{"compound": "K2LiAlF6", "space_group": "P-3m1", "method": "r2SCAN0", "calculated band gap [eV]": 11.5}
{"compound": "RbOs2P2", "space_group": "I4/mmm", "method": "r2SCAN+rVV10", "net moment [μB/atom]": 0.0}